Crystal	Symmetry	System	Method	Remark	Result
BN	F-43m	Zn on B's site, charge 0, spin 1/2, about C3v symmetry, nucleus: B with 4 N at 1.56 to 1.57 Å, 2.78 Å from the atom with the most spin, mean of 3 alike	HSE	in a test radical the isotropic part was over 25% off the all-electron value	a_iso(¹¹B) -3.53 MHz; b(¹¹B) (A∥ = a + 2b) 0.54 MHz
InP	-	Si_In–H_i complex, charge 0, C3v symmetry, local vibrational mode: the highest of 7, mainly a stretch of Si-H	PBEsol at r2SCAN's lattice	-	harmonic mode frequency ω (64-site supercell, Brillouin zone sampled at one point) 1778 1/cm
O vacancy filled by one H in amorphous In-Hf-Zn oxide, In:Hf:Zn atomic ratio 3:1:2	-	H bound to a pair of In atoms at distances of 1.91 and 1.99 Å, q = +1, no O closer to H than the one at 2.68 Å	r²SCAN	a learned potential made the glass; this method's wavenumbers just missed their lab check	harmonic ν_max of H 1390 1/cm; H Bader charge -0.49 e
amorphous In-Ga-Zn oxide (In:Ga:Zn = 2:3:1)	-	O atom (bonded to 1 In, 1 Ga and 2 Zn; 3.28 Å from the defect) at interstitial H (charge -1; as H on metal; nearest metals Zn at 1.6 Å, Zn at 1.8 Å, In at 2.6 Å, Ga at 3.1 Å and Ga at 3.4 Å)	r²SCAN	such values missed their lab check; a learned potential made the glass; usually not the lowest form at this charge; includes a lasting rearrangement of the glass	¹⁷O quadrupole coupling C_Q (eQV_zz/h) 2.39 MHz; quadrupolar asymmetry parameter ηQ 0.33